Simulation summary

According to HSE06 at r²SCAN's lattice, the F interstitial complexed with substitutional Pt in diamond cubic Si (charge -1, C1 but nearly Cs symmetry) (remark: further local modes may be missing) has a bond length r(F–Si) at the defect centre (64-site cell, one-point Brillouin-zone sampling) of 1.636 Å.